Computed values

With MACE-MPA-0 (machine-learned potential), we obtain for the strontium hafnium aluminum oxide Sr3HfAl2O9 (P-3m1) a ΔEf of -3.02 eV atom⁻¹.
Calculations on HfZrNb2N4 (C2/m) with GGA-PBEsol yield a ΔEf of -1.56 eV atom⁻¹.